First-principles data

(H3O)I (space group R3m) | diffusion Monte Carlo on cohesion (with LDA's fixed nodes, against r2SCAN+rVV10) | diffusion Monte Carlo correction to the cohesive energy: -0.04 eV/atom
Na4SrSI4 (space group P4/nmm) | diffusion Monte Carlo on cohesion (with LDA's fixed nodes, against r2SCAN) | diffusion Monte Carlo correction to the cohesive energy: 0.07 eV/atom
LiBO2 (space group I-42d) | diffusion Monte Carlo on cohesion (with LDA's fixed nodes, against r2SCAN) | diffusion Monte Carlo correction to the cohesive energy: 0.00 eV/atom
ClO2F (space group Cm) | diffusion Monte Carlo on cohesion (with LDA's fixed nodes, against r2SCAN+rVV10) | diffusion Monte Carlo correction to the cohesive energy: -0.32 eV/atom
MgBe2As2 (magnesium beryllium arsenide) (space group P-3m1) | diffusion Monte Carlo on cohesion (with LDA's fixed nodes, against r2SCAN) | diffusion Monte Carlo correction to the cohesive energy: -0.20 eV/atom
Be2PH (space group R-3m) | diffusion Monte Carlo on cohesion (with LDA's fixed nodes, against r2SCAN) | diffusion Monte Carlo correction to the cohesive energy: -0.23 eV/atom
Li2SrCaN2 (space group P-4m2) | diffusion Monte Carlo on cohesion (with LDA's fixed nodes, against r2SCAN) | diffusion Monte Carlo correction to the cohesive energy: -0.09 eV/atom
matlockite-type BaClF (space group P4/nmm) | diffusion Monte Carlo on cohesion (with LDA's fixed nodes, against r2SCAN) | diffusion Monte Carlo correction to the cohesive energy: 0.02 eV/atom
Ca3AsN (space group Pnma) | diffusion Monte Carlo on cohesion (with LDA's fixed nodes, against r2SCAN) | diffusion Monte Carlo correction to the cohesive energy: -0.19 eV/atom
1T-ZrS2 | diffusion Monte Carlo on cohesion (with LDA's fixed nodes, against r2SCAN+rVV10) | diffusion Monte Carlo correction to the cohesive energy: -0.14 eV/atom
SrAlSiH (space group P3m1) | diffusion Monte Carlo on cohesion (with LDA's fixed nodes, against r2SCAN) | diffusion Monte Carlo correction to the cohesive energy: -0.10 eV/atom
antifluorite Mg2C | diffusion Monte Carlo on cohesion (with LDA's fixed nodes, against r2SCAN+rVV10) | diffusion Monte Carlo correction to the cohesive energy: -0.25 eV/atom
NaMgAlI6 (space group P-1) | diffusion Monte Carlo on cohesion (with LDA's fixed nodes, against r2SCAN) | diffusion Monte Carlo correction to the cohesive energy: 0.05 eV/atom
NH4Cl phase III | diffusion Monte Carlo on cohesion (with LDA's fixed nodes, against r2SCAN+rVV10) | diffusion Monte Carlo correction to the cohesive energy: 0.00 eV/atom | cohesive-energy reduction from diffusion quantum Monte Carlo: 0.00 eV/atom
ZrSiO4 (space group I41/amd) | diffusion Monte Carlo on cohesion (with LDA's fixed nodes, against r2SCAN) | diffusion Monte Carlo correction to the cohesive energy: 0.11 eV/atom
baddeleyite (ZrO2) | diffusion Monte Carlo on cohesion (with LDA's fixed nodes, against r2SCAN+rVV10) | diffusion Monte Carlo correction to the cohesive energy: 0.02 eV/atom
ordered Be3As0.5P1.5 (space group P42/nmc) | diffusion Monte Carlo on cohesion (with LDA's fixed nodes, against r2SCAN+rVV10) | diffusion Monte Carlo correction to the cohesive energy: -0.42 eV/atom
monoclinic KClO3 | diffusion Monte Carlo on cohesion (with LDA's fixed nodes, against r2SCAN) | diffusion Monte Carlo correction to the cohesive energy: -0.18 eV/atom
MgAl2O4 spinel (space group Fd-3m) | diffusion Monte Carlo on cohesion (with LDA's fixed nodes, against r2SCAN) | diffusion Monte Carlo correction to the cohesive energy: -0.07 eV/atom
YAP (YAlO3) | diffusion Monte Carlo on cohesion (with LDA's fixed nodes, against r2SCAN) | diffusion Monte Carlo correction to the cohesive energy: 0.09 eV/atom
chalcopyrite MgSiAs2 (space group I-42d) | diffusion Monte Carlo on cohesion (with LDA's fixed nodes, against r2SCAN+rVV10) | diffusion Monte Carlo correction to the cohesive energy: -0.19 eV/atom
Mg3SiS4Br2 (space group P21) | diffusion Monte Carlo on cohesion (with LDA's fixed nodes, against r2SCAN) | diffusion Monte Carlo correction to the cohesive energy: -0.02 eV/atom
scheelite-type NaIO4 (space group I41/a) | diffusion Monte Carlo on cohesion (with LDA's fixed nodes, against r2SCAN) | diffusion Monte Carlo correction to the cohesive energy: -0.10 eV/atom
Cs3BO3 (space group P63/m) | diffusion Monte Carlo on cohesion (with LDA's fixed nodes, against r2SCAN+rVV10) | diffusion Monte Carlo correction to the cohesive energy: -0.16 eV/atom
zircon-type ScPO4 (space group I41/amd) | diffusion Monte Carlo on cohesion (with LDA's fixed nodes, against r2SCAN+rVV10) | diffusion Monte Carlo correction to the cohesive energy: -0.17 eV/atom
anti-Ruddlesden-Popper Sr4Sb2O (space group I4/mmm) | diffusion Monte Carlo on cohesion (with LDA's fixed nodes, against r2SCAN+rVV10) | diffusion Monte Carlo correction to the cohesive energy: -0.27 eV/atom
B6As (space group R-3m) | diffusion Monte Carlo on cohesion (with LDA's fixed nodes, against r2SCAN+rVV10) | diffusion Monte Carlo correction to the cohesive energy: -0.23 eV/atom
Ba2Ca2P2O (space group I4/mmm) | diffusion Monte Carlo on cohesion (with LDA's fixed nodes, against r2SCAN+rVV10) | diffusion Monte Carlo correction to the cohesive energy: -0.30 eV/atom
orthorhombic SiS2 | diffusion Monte Carlo on cohesion (with LDA's fixed nodes, against r2SCAN) | diffusion Monte Carlo correction to the cohesive energy: 0.00 eV/atom
Li2SiS3 (space group Cmc21) | diffusion Monte Carlo on cohesion (with LDA's fixed nodes, against r2SCAN) | diffusion Monte Carlo correction to the cohesive energy: 0.02 eV/atom
RbIO3 (space group R3m) | diffusion Monte Carlo on cohesion (with LDA's fixed nodes, against r2SCAN+rVV10) | diffusion Monte Carlo correction to the cohesive energy: -0.24 eV/atom
KAlSiO4 (space group I-4) | diffusion Monte Carlo on cohesion (with LDA's fixed nodes, against r2SCAN) | diffusion Monte Carlo correction to the cohesive energy: -0.01 eV/atom